lone rhodium adatom at a B step on Rh(111) whose edge has ruthenium in every second site | RPBE (remark: the added element's arrangement is assumed) | E(step foot) − E(terrace): -0.899 eV
the gas-phase dissociation AlOCl → AlO + Cl | ωB97M-V//ωB97X-D3(BJ) (remark: not checked against measurements) | energy required to break the bond at T = 0 K: 4.37 eV
gaseous GeH2Et, name: ethyldihydridogermanium | ωB97X-D3(BJ) | germanium–hydrogen distance (centre to ligand): 1.546 Å | germanium–carbon distance (centre to ligand): 1.965 Å | C–Ge–H angle: 110 ° | hydrogen–germanium–hydrogen angle: 109 °
SiCl2I* dissociation to SiCl2* + I* over the hexagonal MoSi2(10-11) surface with Si termination | RPBE//rev-vdW-DF2 (remark: not checked against measurements; the surface itself rearranges) | energy change of the surface reaction, each species adsorbed on its own: -0.79 eV
pair of neutral Mn and Br atoms in vacuum, lowest electronic state found, relative to the separated-atom limit | scalar-relativistic MP2 (remark: not checked against measurements) | interaction energy at a separation of 0.4 Å: 2782.0 eV | interaction energy at a separation of 0.45 Å: 1951.3 eV | interaction energy at a separation of 0.5 Å: 1417.2 eV | interaction energy at a separation of 0.6 Å: 806.9 eV | interaction energy at a separation of 0.7 Å: 482.2 eV | interaction energy at a separation of 0.8 Å: 292.3 eV
amorphous oxide with a metal composition of In:Ga:Zn = 2:1:1, O atom (bonded to 1 In, 2 Ga and 1 Zn; 3.06 Å from the defect) at an O vacancy holding one H (charge +1; as H on metal; the missing O was bonded to 2 Ga and 1 Zn; nearest metals Ga at 1.9 Å, Zn at 1.9 Å, Ga at 2.4 Å, Ga at 2.4 Å and Ga at 3.4 Å) | HSE06 on r2SCAN geometries (remark: such values missed their lab check; a learned potential made the glass) | C_Q(¹⁷O): -1.65 MHz
single Ru adatom at the triangular-microfacet B-type step edge of Ru(0001), Ti-substituted at every third edge site | DFT (PBEsol) (remark: the same calculation in r2SCAN+rVV10 missed its lab check on metal adatoms; the adatom is metastable, as it's lower once it enters or rearranges the surface; functionals disagree on its spin; the added element's arrangement is assumed) | ΔE_ads at the bottom of the step, from the free atom (negative for exothermic adsorption): -6.892 eV
CH3CH2CH2(ads) → CH3CHCH2(ads) + H(ads) on the Cu(111) surface | r2SCAN+rVV10//rev-vdW-DF2 (remark: the same calculation in rev-vdW-DF2 missed its lab check) | forward barrier Ea,fwd, referenced to the adsorbed reactant: 0.58 eV
C in Fd-3m, Cl on C's site, charge 0, spin 3/2, about C2v symmetry, nucleus: Cl with 4 C at 1.72 to 2.05 Å, part of the defect, 2.05 Å from the atom with the most spin | HSE06 hybrid DFT (remark: the ground state is unsure; the isotropic part lacks core polarization; in a test radical the isotropic part was over 25% off the all-electron value) | ³⁵Cl principal hyperfine coupling constant of smallest magnitude: 335 MHz | ³⁵Cl A-tensor eigenvalue with the middle absolute value: 380 MHz | largest-magnitude principal component of A(³⁵Cl): 388 MHz
Si–N bond cleavage in Si(CH3)2(NH2)-NHSiH3 (a cluster model of SiCN) by H3PO4 in aqueous solution, associative attack at 1 molar etchant, with 3 more water molecules included explicitly | r2SCAN-D4/SMD//B3LYP-D4 (remark: this method missed its lab check) | product-complex free energy at 25 °C, referenced to the free reactants: -53.5 kJ mol⁻¹
bare (110) face of tungsten, inhibitor layer of butyl(dimethylamino)dimethylsilane (bound by SiMe2(nBu)(NMe2) → SiC8H20N* + ½ H2), 1.48 nm² periodic slab model | RPBE//r2SCAN+rVV10 (remark: r2SCAN+rVV10 missed its lab check on layers' densities and losses) | reaction energy per added molecule from 0 to 0.7 per nm²: 0.51 eV | reaction energy per added molecule from 0.7 to 1.3 per nm²: 0.84 eV | reaction energy per added molecule from 1.3 to 2 per nm²: 2.00 eV | reaction energy per added molecule from 2 to 2.7 per nm²: 2.27 eV
absorbed moisture (a single H2O, molecular or as two -OH groups) in amorphous indium-gallium-zinc oxide with a metal atom ratio of 5:1:6, at a site beside a void where it rests at charge 0 as two hydroxyls, with O bonded to Zn at 2.09 Å, In at 2.27 Å, In at 2.30 Å, and O bonded to Zn at 1.96 Å, Zn at 2.05 Å, Zn at 2.23 Å, Fermi level at the conduction band minimum, against water vapour | HSE06 hybrid DFT (remark: a learned potential made the glass; not checked against measurements, and a related check on crystals missed; without dispersion; one site in one model; includes a lasting rearrangement of the glass) | ΔEf (charge 0): -0.48 eV
Si substituting for Ti at the coincidence interface of C54 TiSi2(001) with Ru(0001), substituting on the most open Ti site, one antisite atom per 0.79 nm², matched at 1:3 surface cells, rotated by 29.9°, Ru strained by 2% and 1.4%, with a the shortest axis and c the longest | r2SCAN meta-GGA (remark: not checked against measurements; an idealized interface, with no sites tried inside the Ru) | segregation energy relative to a substitutional site in bulk TiSi2 (negative = favorable segregation): -0.61 eV
bixbyite indium oxide in Ia-3, no. 206, point defect Zn(i), in the lowest-energy configuration along its migration path | r2SCAN meta-GGA (remark: not checked against measurements) | relaxation volume ΔV_rel of the +2 charge state, Fermi energy at the valence band edge: 8.4 Å³ | ΔV_rel (q = +2, EF = EC): 19.2 Å³
chlorine substituting for oxygen in amorphous indium gallium zinc oxide (In:Ga:Zn = 1:3:6), EF = EC, μ = ½E(Cl2) and ½E(O2), site with original d(O–Ga) = 1.83 Å, d(O–Zn) = 2.04 Å, d(O–In) = 2.13 Å | HISS (remark: a learned potential made the glass; not checked against measurements; one site in one model) | ΔEf (charge +1): 1.64 eV | ΔEf (charge -1): 2.39 eV
gas-phase reaction Ru(PhEt)(dmbd) → Ru(PhEt) + dmbd, PhEt: ethylbenzene, dmbd: 2,3-dimethylbutadiene | r2SCAN-D4//PBE0-D3(BJ) (remark: not checked against measurements) | BDE_298: 367.0 kJ mol⁻¹
Si–O bond cleavage in Si(OH)2F-OSiH3 (a cluster model of SiO2) by HF in aqueous solution, associative attack at 1 molar etchant, with 3 more water molecules included explicitly | LC-ωPBE-D3(BJ)/SMD//B3LYP-D4 (remark: this method missed its lab check) | relative Gibbs energy of the pre-reactive complex (25 °C, separated reactants as zero): 17.1 kJ mol⁻¹ | Gibbs activation energy ΔG‡ of TS1 measured from the separate reactants (2 H transfers with formation of the Si-F bond, 25 °C): 42.9 kJ mol⁻¹ | relative Gibbs energy of intermediate 1 (adduct, 25 °C, separated reactants = 0): 30.8 kJ mol⁻¹ | ΔG of the second intermediate vs. separated reactants (adduct, 25 °C): 35.5 kJ mol⁻¹ | free energy of the third transition state (Si-O bond breaking) with respect to the isolated reactants at 25 °C: 47.3 kJ mol⁻¹ | product-complex free energy at 25 °C, referenced to the free reactants: 19.7 kJ mol⁻¹
reaction TiCl2I⁺(g) → TiCl2(g) + I⁺(g) | ωB97M-V//ωB97X-D3(BJ) (remark: not checked against measurements; includes a large, rough spin-orbit shift; unsure, as CCSD(T) disagrees) | dissociation energy D_0: 4.16 eV
gas-phase dissociative electron attachment e⁻ + CF3COF → CF3 + FCO⁻ (much stretched), parent molecule: trifluoroacetyl fluoride | r2SCAN-D4//ωB97X-D3(BJ) (remark: not checked against measurements) | thermodynamic energy threshold E_thr at 0 K: 1.46 eV
AlHF2* → AlF2* + H* on Al/Co-terminated CoAl(110) | harmonic transition-state theory on rev-vdW-DF2 (remark: this method missed its lab check on barriers) | base-10 logarithm of the per-site reverse rate constant in s⁻¹ at 300 °C and unit coverages: 12.1 | log10 of the reaction probability per gas-surface collision at 300 °C: 0.0
electron-impact polar dissociation of LaS gas to S⁻ + La⁺ | CCSD(T)//ωB97X-D3(BJ) (remark: not checked against measurements; an atom's spin-orbit lowering may be too small) | thermodynamic energy threshold E_thr at 0 K: 9.35 eV
reaction Al(CH3CH(CH2)CH3)(Cp)* → Al(Cp)* + CH3CH(CH2)CH3* on Al-terminated θ-CuAl2(001) | RPBE//rev-vdW-DF2 (remark: this method puts whole depositions too far uphill; a bond is so stretched that an adsorbate may be little more than its pieces) | energy change of the surface reaction, each species adsorbed on its own: -0.45 eV
diamond cubic Si in Fd-3m, interstitial Si, charge 0 | r2SCAN meta-GGA (remark: such values missed their lab check; one k-point can split like atoms by about 0.3 eV; the frozen core may make Si's shifts 10 to 20% too large) | initial-state Si 2p core-level binding-energy shift relative to the perfect crystal, averaged over 4 atoms 4.4 Å from the defect center: 0.06 eV
pair of neutral Ba and W atoms in vacuum, energy: CM frame, scattering: classical, potential: repulsive part, state: lowest found | scalar-relativistic MP2 (remark: not checked against measurements; less sure, as one determinant describes the pair poorly) | diffusion cross-section Q⁽¹⁾ at E = 100 eV: 5.75 Å² | diffusion cross-section Q⁽¹⁾ at E = 300 eV: 3.78 Å²
interstitial O in amorphous In-Ga-Zn-O with an In:Ga:Zn atomic ratio of 3:1:1, O_a–O_b peroxo species when q = 0, r(O_a–In) = 2.19, 2.24 Å, r(O_b–Zn) = 2.05 Å, r(O_b–In) = 2.21, 2.22 Å | HSE06 hybrid DFT (remark: a learned potential made the glass; not checked against measurements, and a related check on crystals missed; a single hole may be bound too weakly; one site in one model) | effective electron correlation energy (U): -0.51 eV
TaN(100) (cubic, clean, distorted), C atom (bonded to 3 H and N; one of 2 alike) of intact adsorbed SiMe3(NMe2), adsorbate coverage of 0.65 per nm² | r2SCAN on r2SCAN+rVV10 geometries (remark: the thin slab distorts; the surface is metastable, as it has a lower form; at best metastable, as a reacted form is lower) | ground-state QTAIM charge of C: 0.30 e
wurtzite zinc oxide in P63mc, no. 186, V(Zn)–N(O) center, charge 0, spin 1/2, about C1 symmetry, nucleus: Zn with 4 O at 1.94 to 2.06 Å, 2.89 Å from the atom with the most spin | PBEsol on HSE06 geometries (remark: this charge is never the stable one) | quadrupole coupling constant of ⁶⁷Zn: 20.3 MHz | spin-up minus spin-down electron count in the atom's Voronoi cell: 0.007 electrons
C2F4/hydroxylated α-Al2O3(0001), bridging OH density 15.3 nm⁻², intact molecule, surface coverage 0.73 nm^-2 | HSE06-D3//r2SCAN+rVV10 (remark: not checked against measurements) | adsorption energy E_ads (negative = exothermic): -0.41 eV
pair of neutral Fe and Au atoms in vacuum, lowest electronic state found, relative to the separated-atom limit | scalar-relativistic LDA (remark: not checked against measurements) | interaction energy at a separation of 0.35 Å: 7369.8 eV | interaction energy at a separation of 0.4 Å: 4994.1 eV | interaction energy at a separation of 0.45 Å: 3504.9 eV | interaction energy at a separation of 0.5 Å: 2527.0 eV | interaction energy at a separation of 0.6 Å: 1359.4 eV | interaction energy at a separation of 0.7 Å: 744.5 eV
Ga-Zn-O in the amorphous phase (Ga:Zn at. ratio 5:1), Ga atom (bonded to 4 O; 3.39 Å from the defect) at interstitial H (charge -1; as H on metal; nearest metals Ga at 1.7 Å, Ga at 2.0 Å, Ga at 2.5 Å, Zn at 2.9 Å and Ga at 3.1 Å) | r2SCAN meta-GGA (remark: not checked against measurements; a learned potential made the glass; usually not the lowest form at this charge; without the cell's charged background, about 0.2 eV higher per unit of positive charge; with the core hole its sign may differ) | Ga 1s binding energy shift in the initial-state approximation, relative to the Ga mean in the pristine film: -0.05 eV | initial-state Ga 1s core-level binding energy shift relative to the same atom in the defect-free structure: -0.25 eV
antipolar orthorhombic Hf0.5Zr0.5O2 (space group Pbca) in which gadolinium and silicon substitute for 12.5% and 6.25% of the cations, respectively, and 3.12% of the oxygen sites are left empty to compensate, stress-free, Hf13Zr13Gd4Si2O62 SQS supercell, one configuration | r2SCAN+rVV10 (remark: not checked against measurements) | smallest of the three pseudocubic lattice parameters: 5.075 Å | intermediate axis length of the pseudocubic unit cell: 5.111 Å | largest of the three pseudocubic cell lengths: 5.209 Å
CH3NH2(a) → CH3(a) + NH2(a) at the Si-terminated WSi2(112) surface, tetragonal polymorph | harmonic transition-state theory on r2SCAN+rVV10//rev-vdW-DF2 (remark: the same calculation in rev-vdW-DF2 missed its lab check on barriers) | base-10 logarithm of the forward reaction rate constant in s⁻¹ at 200 °C: -4.6 | base-10 logarithm of the forward reaction rate constant in s⁻¹ at 300 °C: -1.5 | base-10 logarithm of the forward reaction rate constant in s⁻¹ at 400 °C: 0.6 | base-10 logarithm of the per-site reverse rate constant in s⁻¹ at 300 °C and unit coverages: -15.7 | log10 of the reaction probability per gas-surface collision at 300 °C: -6.2